First-principles data

crystal  space group  case  method  remark  result  observed
fluorite-type SnO2  Fm-3m  -  DFT (LDA)  doubtful  bulk elastic modulus 226 GPa  SnO2 (P42/mnm): bulk modulus = 205 GPa
breithauptite (NiSb)  P6₃/mmc  -  DFT-PBEsol  -  electronic DOS in a window of about ±0.2 eV centered on the Fermi energy 0.546 states/eV per atom; mean carrier speed at the Fermi energy 5.823 10⁵ m/s  -
Al2S3  R3  -  HSE03  -  calculated lowest direct band-gap energy E_dir 2.925 eV  Al2S3 (P61): band gap = 4.1 eV
GePbCSn  Pmm2  -  PET-MAD-S 1.6 (machine-learned potential)  doubtful: it relaxed to a cell whose proportions differ from the given one's by over 8%  enthalpy of formation 0.77 eV/atom  -
CuIn₂GeO₆  P-6m2  -  DFT-PBE  doubtful  electronic DOS in a window of about ±0.2 eV centered on the Fermi energy 0.512 states/eV per atom  -
Zr₂Si₄CGe₅  P3m1  -  PET-OMat-S (machine-learned potential)  -  enthalpy of formation 0.27 eV/atom  -
Cd4S2TeSe  P1  -  TPSS  doubtful: it includes the strain energy of another functional's geometry  enthalpy of formation -0.53 eV/atom  -
In₂Ga₅As₇  Cm  Cm-type order, 48% pairs of dissimilar atoms  PET-MAD-S 1.6 (machine-learned potential)  -  bulk elastic modulus 60 GPa  -